Calculated properties

crystal; symmetry; case; theory; remark; result
Sb2SeTe2; -; sheet; DFT (LDA); doubtful; electron affinity 4.75 eV
ZrWTaC3; P3m1; -; revPBE; doubtful: it includes the strain energy of another functional's geometry; formation energy -0.50 eV/atom
Pb4S3Se; R-3m; +4.5% [1-100]/[0001] shear strain; PET-OMAD-S (machine-learned potential); -; "energy relative to the unstrained cell 7.157 meV/atom; shear stress 1.902 GPa"
Ga4As3; R-3m; -; DFT-PBE; -; formation energy -0.05 eV/atom